Computed values

compound  symmetry  functional  net moment [μB/atom]
monoclinic nickel vanadium oxide NiV2O6  #15  DFT (r2SCAN)  0.2